DFT results

Calculations on a primary knock-on molybdenum atom in molybdenum disulfide (MoS$_2$) (2H, bonded to 6 S, 150-atom periodic cell, 0 K, lattice optimised with r2SCAN+rVV10, four-index PKA direction [1 -0.71 -0.29 -0.73], 24° from the closest bond, path 1.0 Å from the S atom lying 2.2 Å ahead, E$_R$ = 20.6 eV (single run)) with DFT-r2SCAN (remark: not checked against measurements; run without spin, though a magnetic state lies lower) yield a total formation energy of the relaxed residual defects of 8.67 eV.
With DFT-PBEsol, we obtain for In at the (10$\bar{1}$3)[1$\bar{2}$10] symmetric tilt grain boundary of hcp Ru (A = 0.67 nm² per solute) (remark: only its sign in r2SCAN was checked against measurements) an effect of solute on work of separation, per solute atom, Rice-Wang (positive = cohesion-enhancing, negative = embrittling), without solute rearrangement to other surface sites of -1.99 eV.
Calculations on substitutional vanadium on the Al site in rhombohedral perovskite lanthanum aluminate (charge +2, atom: O with 1 V at 1.87 Å, 1 Al at 1.98 Å and 4 La at 2.56 to 2.94 Å, 1.9 Å from the defect) with r2SCAN ΔSCF (remark: such values missed their lab check) yield an O 1s core-electron binding energy shift (ΔCEBE) relative to the pristine lattice of 0.62 eV, an O 1s BE shift due to initial-state effects, relative to the perfect lattice of 1.27 eV and a final-state contribution to the O 1s core-level shift relative to the perfect crystal of -0.65 eV.
Calculations on an N vacancy with added 2 H near the interface of Si3N4 on Si(001) (3.7 Å into the amorphous Si3N4 from interface 1) with DFT-HSE06 (remark: one site in one model; the defect moves or rebonds away from this site) yield a M$_{tot}$ (spin) for charge state -1 of 0.00 μ_B.
Calculations on interstitial N (N$_\text{i}$) in bixbyite indium oxide (1×10²⁰ cm⁻³ of defects in the +3 charge state, neglecting phonon-carrier scattering) with PBEsol (partly with r2SCAN force constants) + T-matrix and Boltzmann transport (remark: the same calculation in r2SCAN missed its lab check on dopants that give free carriers; the defect's scattering is probably a little low; rough, as an atom is too loosely held to be harmonic) yield a lattice thermal conductivity κ$_L$ at 300 K for a boundary mean free path of 20 nm of 2.94 W/(m K), a lattice thermal conductivity κ$_L$ at 300 K for a boundary mean free path of 100 nm of 4.38 W/(m K) and a lattice thermal conductivity κ$_L$ at 300 K for a boundary mean free path of 1000 nm of 6.89 W/(m K).
With r2SCAN ΔSCF, we obtain for a Be–Si defect pair (BeC–SiC) in diamond (carbon) (charge 0, atom: Be with 6 C at 1.62 to 1.95 Å and 1 Si at 1.95 Å, part of the defect) (remark: such values missed their lab check, which had only other elements; one k-point can split like atoms by about 0.3 eV; functionals differ on Be's initial-state shifts) an initial-state term of ΔE$_B$(Be 1s) (reference: Be on the C site, defect charge -2) of 6.65 eV and a Be 1s XPS shift due to final-state effects (referenced to beryllium substituting for carbon in the -2 charge state) of 0.03 eV.
With r2SCAN+rVV10 on rev-vdW-DF2 geometries, we obtain for an ordered monolayer of the thiol C11H22S (R-SH → RS* + ½ H2, R = undec-10-enyl) on adsorbate-free TiN(100) (areal density 3.74 nm⁻², 1-molecule supercell) (remark: not checked against measurements) a reaction energy per molecule relative to the uncoated surface and gas-phase molecules (negative = favorable) of -2.17 eV and a substrate work function before coating of 2.80 eV.
With r2SCAN+rVV10 on rescaled rev-vdW-DF2 geometries, we obtain for Si/Ti-terminated TiSi(210) with one Ti atom 5.1 Å below the surface replaced by B (lattice constants b < c < a, B shifts off the site in the relaxed structure) (remark: the same calculation in rev-vdW-DF2 missed its lab check on pure metals) an E$_{form}$(B_Ti) with respect to BH$_3$(g) − 3/2 H$_2$(g) and solid Ti of 3.07 eV.
With DFT-HSE06, we obtain for Si on B's site next to a vacancy of N in BN (space group F-43m) (charge +1, spin 1/2, about Cs symmetry, nucleus: Si with 3 N at 1.76 to 1.81 Å, part of the defect, 2.27 Å from the atom with the most spin) an integrated spin magnetization in the atom's Voronoi volume of 0.164 electrons, a l = 0 projected spin population in the atom's PAW sphere of -0.006 electrons, a p-projected spin magnetization within the atom's PAW sphere of 0.050 electrons and an integrated d spin density inside the atomic PAW sphere of 0.046 electrons.
Calculations on an intermediate of the gas-phase ligand exchange Cu(P(CH3)3)(acac) + Al(CH3)3 → Cu(P(CH3)3)(CH3) + Al(acac)(CH3)2 (singlet, with both the old and the new bonds, off the path; acac: acetylacetonate) with PW6B95-D3(BJ)//ωB97X-D3(BJ) (remark: not checked against measurements) yield an enthalpy change from the free reactants at 298 K of -121.7 kJ mol⁻¹.
With HSE06 on r2SCAN geometries, we obtain for an In atom (bonded to 5 O; 3.68 Å from the defect) at an O vacancy holding one H (charge +1; as H on metal; the missing O was bonded to 4 Zn; nearest metals Zn at 1.9 Å, Zn at 2.0 Å, Zn at 2.1 Å, Zn at 3.1 Å and Zn at 3.1 Å) in a-In-Zn-O (cation ratio In:Zn = 1:5) (remark: such values missed their lab check, which had only other elements; a learned potential made the glass) a ¹¹⁵In quadrupolar coupling constant C_Q of -202 MHz.
With rev-vdW-DF2, we obtain for Mo(NH)Br$_4$* rearrangement to Mo(HBr)NBr$_3$* over Mo/N-terminated β-Mo$_2$N(001) (remark: this method missed its lab check; no saddle was found on the path) an E$_{max}$(proposed path) − E(adsorbed reactant) of 1.68 eV.